First-principles data

Formula & Symmetry & System & Method & Result \\
\hline
PtSSe & - & sheet, -1.5% biaxial strain in its plane & DFT (PBEsol) & calculated energy band gap 1.5 eV \\
In2AsSb & P-4m2 & - & DFT (PBEsol) & crystallographic density D$_{x}$ 5.643 g cm⁻³; average nearest-neighbor distance ⟨d$_{NN}$⟩ 2.702 Å; lattice parameter along the a axis 4.461 Å; cell length c 6.305 Å; average In-site bond length (4 nearest neighbors) 2.732 Å \\
TiTa$_{2}$Co$_{9}$ & P4/mmm & - & WC & D(E) averaged from about 0.4 eV below to about 0.4 eV above E$_{F}$ 1.113 states/eV per atom \\
CoAgCu & Imm2 & - & EAM (force field) & compression modulus 134 GPa \\
GaSe & - & sheet, using the GaTe cell parameters & DFT (PBEsol) & valence band maximum below the vacuum level 5.6 eV \\
PbSb2O6-type SrSb$_{2}$O$_{6}$ & P-31m & - & DFT (PBE) & orientationally averaged effective hole mass (harmonic average) 3.663 m₀ \\
HfWTi$_{2}$Si$_{4}$ & Pm & - & LAK & calculated energy band gap 0.0 eV \\
Li$_{4}$NbCu$_{3}$O$_{8}$ & C2/m & +4.5% biaxial strain parallel to (001) & DFT (PBEsol) & lattice parameter along the a axis 11.23 Å; unit-cell edge length b 5.944 Å; cell length c 5.680 Å; crystallographic density D$_{x}$ 4.547 g cm⁻³; average nearest-neighbor distance ⟨d$_{NN}$⟩ 2.009 Å; d$_{min}$(O–first shell) 1.945 Å \\